Compound; Symmetry; Method; Volume per atom [Å3/atom]
Pt10CuNi; P2/m; GGA-PBEsol; 15
hexagonal GaBN₂; P6̄m2; DFT-LDA; 12